Simulation summary

1. ZB gallium arsenide, substitutional platinum impurity at the gallium site (PtGa), charge +1, spin 1, about Cs symmetry, nucleus: As with 4 Ga at 2.45 to 2.46 Å, 6.18 Å from the atom with the most spin: r²SCAN on HSE06 geometries (remark: the ground state is unsure; sensitive to the k-mesh) quadrupole coupling constant e²qQ/h of ⁷⁵As 15.2 MHz, Voronoi spin population of the atom 0.024 electrons